Simulation summary

Cu3BiS3 [P212121]; DFT-r2SCAN; hole mass (harmonic mean over directions): 0.772 m_e